DFT results

CoNi5 (Cmmm) by PET-OMat-S (machine-learned potential) → formation energy 0.00 eV per atom
Sr2Ni2As2N (C2/m), +1% uniaxial strain along [001] by DFT-r2SCAN → lattice constant a 11.60 Å, lattice constant b 3.963 Å, lattice constant c 7.121 Å, density 5.708 g/cm³, mean distance to the nearest neighbour 2.209 Å, shortest distance from As to its first shell of neighbours 2.358 Å
La6O6SeS2 (P-31m) by DFT-PBEsol → mean electron effective mass 0.90 electron masses
YFeGa5 (P4/mmm) by PET-OMat-S (machine-learned potential) → elastic constant C44 54.97 GPa, Poisson's ratio (Hill average) 0.236, longitudinal speed of sound in a polycrystal 4.827 km/s, transverse speed of sound in a polycrystal 2.837 km/s, elastic Debye temperature 360.2 K
Sn3Si3N8 (Pm) by DFT-PBEsol → mean electron effective mass 0.29 electron masses
TiNb2Si2 (P4/mbm) by DFT-r2SCAN → calculated band gap 0.00 eV
UPtIn (P-62m), +4.5% biaxial strain in the (10-10) plane by MS0 → net magnetic moment 0.84 μB per atom [measured: unstrained UPtIn (Fe2P type, P-62m): saturation moment per atom = 0.0833 μB (polycrystal, 4.2 K, spontaneous moment)]
CsInZnF6 (P312) by DFT-PBEsol (remark: without LO-TO splitting) → highest zone-center phonon frequency 469 cm⁻¹
La4SbP2Se (P2/m) by DFT-HSE06 → bulk modulus 71 GPa
In2Al3As3Sb2 (Imm2), +1% biaxial strain in the (001) plane by DFT-r2SCAN → hole mass (harmonic mean over directions) 0.170 m_e, energy relative to the unstrained cell 1.498 meV/atom, mean in-plane stress, positive in tension 0.872 GPa
GdO2 (C2/m) by SevenNet-l3i5 (machine-learned potential) → shear modulus (Hill average) 44.39 GPa, Young's modulus (Hill average) 119.0 GPa, Poisson's ratio (Hill average) 0.341, longitudinal speed of sound in a polycrystal 4.913 km/s, transverse speed of sound in a polycrystal 2.416 km/s, elastic Debye temperature 337.0 K
ZrAu4 (I4/m) by WC → density of states within about 0.2 eV of the Fermi level 0.387 states/eV per atom
Rb2GeClBr5 (I4mm) by DFT-HSE06 → mean electron effective mass 0.44 electron masses
PbGe2Si3N8 (Pm) by MACE-MPA-0 (machine-learned potential) → formation energy -0.37 eV per atom
MnFe3Ni12 (P4/mmm), +1% uniaxial strain along [110], other dimensions held by CHGNet 0.3.0 (machine-learned potential) → energy relative to the unstrained cell 0.655 meV/atom, uniaxial stress, positive in tension 1.881 GPa
NiAgAl3 (Cm), on the lattice of NiAgIr3 by PBEsol+DMFT → calculated band gap 0.00 eV